Simulation summary

Formula, Symmetry, System, Functional, Result
AuGeAs2, "C2/m, monoclinic", +1.5% biaxial strain in the (010) plane, PBEsol, longest center-to-vertex distance in the Ge coordination polyhedron 2.818 Å; strain perpendicular to the (010) plane -1.513 %
La3CuGe3, "Imm2, orthorhombic", -1% biaxial strain in the (001) plane, r2SCAN, longest center-to-vertex distance in the Ge coordination polyhedron 2.632 Å; strain perpendicular to the (001) plane 0.619 %